- CuAgGa2Br8 (C2), at 1.5 GPa: DFT (r2SCAN) largest Ag–ligand distance in the first coordination shell 2.658 Å, relative change in volume ΔV/V_0 -10.69 %
- ZrTi2O6 (Cm), at 2.5 GPa: DFT (r2SCAN) largest Zr–ligand distance in the first coordination shell 2.344 Å, relative change in volume ΔV/V_0 -1.358 %
- Mg2SiO4 (Cmc2_1), +2.4% biaxial strain in the (001) plane: DFT-PBEsol lowest optical-branch frequency at the BZ center (negative for an imaginary mode) 85.66 cm^-1, mean high-frequency relative permittivity 3.368, directionally averaged long-wavelength refractive index 1.835; vs observed: unstrained Mg2SiO4 (olivine): refractive index = 1.651 (at 589 nm, mean index)
- Sc9NiPd2 (Immm): DFT (r2SCAN) average volume per atom 20.8 A^3/atom
- TiMnTe4 (P-3m1), at 1.5 GPa: r²SCAN+rVV10 cell parameter a 3.804 Å, cell parameter along the c axis 12.40 Å, crystallographic density D_x 6.551 g/cm³, mean nearest-neighbour (NN) spacing 2.717 Å, shortest Te–neighbor distance in the first coordination shell 2.674 Å, largest Te–ligand distance in the first coordination shell 2.760 Å
- TaNb2B6 (R-3m): DFT (LDA) theoretical bandgap 0.00 eV
- Ca2O2BrCl (C2/m): MACE-MPA-0+D3(BJ) (machine-learned potential) average volume per atom 20.6 A^3/atom
- CaAuZn2Pb (I4mm): optB88-vdW average DOS within approximately ±0.2 eV of the Fermi level 0.420 states/eV per atom
- Sr2TaNbO7 (Cm): hybrid DFT (HSE06) E_f -3.04 eV atom⁻¹
- Cs2CdSnBr6 (Fm-3m): DFT-PBEsol CBM effective mass 0.24 m0
- Ti2MoAu (Fm-3m): hybrid DFT (HSE06) average volume per atom 15.9 A^3/atom
- Y2ZrP3 (I4/mmm): PET-OMAD-S (machine-learned potential) E_f -1.58 eV atom⁻¹
- Sn2GeSiO8 (Cmm2): DFT (r2SCAN) (remark: without LO-TO splitting) ω_max(Γ) 843 cm^-1
- Rb2AuF5 (P4/mmm), on the lattice of Rb2CuF5: PBEsol+SOC average DOS within approximately ±0.2 eV of the Fermi level 0.620 states/eV per atom
- Ca2AsSb2 (Immm): DFT-PBEsol E_f -0.79 eV atom⁻¹
- CdAlSbSe (R3m), -1% biaxial strain in the (0001) plane: DFT (r2SCAN) strain energy 1.899 meV atom⁻¹, average in-plane stress (tensile positive) -1.064 GPa